Simulation summary

germanium-I, C–Sb defect pair (C(Ge)–Sb(Ge)), at the measured lattice, charge +1, atom: Ge with 1 C at 2.10 Å and 3 Ge at 2.49 to 2.50 Å, 2.1 Å from the defect by r2SCAN meta-GGA → ground-state partial charge on germanium from Bader analysis 0.33 e, Bader charge difference Δq of Ge (defective minus pristine crystal) 0.33 e